First-principles data

Task: estimate the r²SCAN result for La3Yb [Pm-3m].
Answer: net magnetic moment μ 0.0 μB per atom

Q: What does vdW-DF3-opt2 give for BaCa7Br8F8 [P4mm]?
A: The atomic volume is 20 Å3/atom.